First-principles data

According to DFT-HSE06, Cu at an interstitial site in orthorhombic HfO2 (No. 29) (lowest-energy structure on the migration pathway) (remark: not checked against measurements) has a lowest principal value of the elastic dipole (positive if it expands the crystal) (charge +1, Fermi level at the valence band top) of 10.5 eV, a middle principal value of the elastic dipole (positive if it expands the crystal) (charge +1, Fermi level at the valence band top) of 11.0 eV and a highest principal value of the elastic dipole (positive if it expands the crystal) (charge +1, Fermi level at the valence band top) of 16.8 eV.
According to PBEsol on r2SCAN geometries, lanthanum on an iridium site at a coherent twin boundary (CTB) on (111) in cubic Ir (No. 225) (remark: not checked against measurements; the reference site may not be converged) has a segregation energy (on the site nearest the fault plane, negative if bound) of -0.063 eV and a segregation energy (on the lowest site near the fault, negative if bound) of -0.189 eV.
According to DFT-HSE06, missing O atom with F added, near the boundary of amorphous HfO2 on amorphous InGaZn4O7 (1.8 Å deep in a-InGaZn4O7, measured from interface 1) (remark: one site in one model) has a net spin moment (charge state +1) of 0.00 μB, a length of the F atom's shortest bond, to Ga (charge state +1) of 1.864 Å and an intrinsic atomic orbital (IAO) charge of the F atom (charge state +1) of -0.54 e.
At the PBEsol ΔSCF on r2SCAN+rVV10 geometries level, a C atom (bonded to 3 H and C; 3.4 Å above the adsorbate-free surface's top heavy atom) of intact adsorbed AlEt3 on TiSi2(001) (Strukturbericht C54, clean surface) (surface coverage 0.64 nm⁻²) (remark: not checked against measurements; the thin slab distorts; the surface is metastable, as it has a lower form) shows a core-level C 1s binding-energy shift (relative to C bonded to 3 H and C in gaseous AlEt3, after adding the adsorbate-free surface's work function) of -1.50 eV.
At the HSE06 on r2SCAN geometries level, an O atom (bonded to 2 In and 2 Zn at 1.91 to 2.25 Å) in low-density a-InGaZnO4 (ρ = 5.53 g/cm³) (quenched, defect-free, sample ID 1) (remark: such values missed their lab check; a learned potential made the glass; the sign means little, as η is near 1) shows a quadrupole coupling C_Q of ¹⁷O of -1.94 MHz.
According to rev-vdW-DF2, the reaction CH3CH2OH* + Cl* → CH3CH2O* + HCl* on Mo(110) (remark: this method missed its lab check) has an activation barrier from the separately adsorbed reactants of 1.29 eV.
According to rev-vdW-DF2, *N(CH3)3 → *CH3N(CH2)CH3 + *H on the Al/Sc-terminated Al3Sc(111) facet has a C-H distance in the transition state (breaking bond) of 1.65 Å, a magnitude of the transition state's imaginary frequency (rigid slab) of 1000 cm-1, a net Bader charge on the adsorbate in the transition state of -0.76 e and a zero-point correction to the forward barrier of -0.21 eV.
According to PBE0-D3(BJ)//ωB97X-D3(BJ), the gas-phase dissociation Ti(NMe2)(OH)3 → Ti(NMe2)(OH)2 + OH (remark: not checked against measurements) has a bond dissociation energy at 0 K of 4.45 eV.
At the HSE06 on r2SCAN geometries level, a Zn atom (neighbours O at 1.94, 1.94 and 2.02 Å; nearest metal Zn at 2.72 Å; 1.81 Å from the defect) with the most spin in its sphere at an O vacancy (charge +1; the missing O was bonded to 4 Zn; nearest metals Zn at 1.8 Å, Zn at 2.0 Å, Zn at 2.2 Å, Zn at 2.7 Å and Zn at 3.6 Å) in non-crystalline Ga-Zn oxide of metal composition Ga:Zn = 1:5 (remark: a learned potential made the glass; this form is never the stable one in HSE06) shows a net s spin on the atom (in its PAW sphere) of 0.052 electrons, a net p spin on the atom (in its PAW sphere) of 0.056 electrons and a net d spin on the atom (in its PAW sphere) of 0.004 electrons.
At the B2GP-PLYP-D3(BJ)//ωB97X-D3(BJ) level, the gas-phase dissociative electron attachment e⁻ + HfCp2Br2 → HfCp2Br⁻ + Br (remark: not checked against measurements) shows a thermochemical threshold energy at 0 K of 3.55 eV.
According to DFT-r2SCAN, a Zn atom (bonded to 4 O; 3.95 Å from the defect) at interstitial H (charge -1; as H on metal; nearest metals In at 1.8 Å, Zn at 1.9 Å, In at 2.3 Å, Ga at 2.5 Å and Zn at 3.4 Å) in amorphous InGaZnO_x (In/Ga/Zn molar ratio 5/1/3) (remark: such values missed their lab check; a learned potential made the glass; usually not the lowest form at this charge) has a quadrupole coupling C_Q of ⁶⁷Zn of 16.7 MHz and a field-gradient asymmetry η of 0.80.
At the rev-vdW-DF2 level, Si2 adsorbed on Si-terminated tetragonal MoSi2(112) (remark: the surface itself rearranges) shows a net Bader charge on the adsorbate of 0.17 e, a work function change on adsorption (one adsorbate per 1.24 nm²) of 0.21 eV and a highest harmonic wavenumber of the adsorbate of 356 cm-1.
According to r2SCAN+rVV10, the ligand transfer F* + NbCl5 → Cl* + NbFCl4, which hands Cl to a top Ga atom (originally bonded to 3 F and 2 O) on fluorinated β-phase Ga2O3(010) with 11.6 F per square nanometre (in-plane supercell area: 1.37 nm2) (remark: the ligand ends on another atom; the surface is metastable, as it has a lower form) has a Cl-Ga distance in the product between the atoms that were meant to bond of 3.56 Å.
According to HSE06-D3//r2SCAN+rVV10, adsorbed OH on a fluorinated wz-ZnO (10-10) surface carrying 11.9 F atoms per nm² (0.75 intact molecules per nm²) (remark: not checked against measurements; the gap nearly closes, so it's sensitive to the cell and method; the surface is metastable, as it has a lower form; a bond of the surface opens) has an adsorption energy (negative if bound) of -0.60 eV.
According to r2SCAN-D4//ωB97X-D3(BJ), gaseous IrO(OH)2 (name: dihydroxooxoiridium) (remark: not checked against measurements) has a vertical ionization energy of 9.37 eV, an adiabatic ionization energy of 9.14 eV and a vertical electron affinity of 1.10 eV.
According to HSE06-D3//r2SCAN+rVV10, SiH2I2/Si(111):H, with each top-layer Si bonded to a single H (0.87 intact molecules per nm²) (remark: not checked against measurements) has an adsorption energy (negative if bound) of -0.54 eV.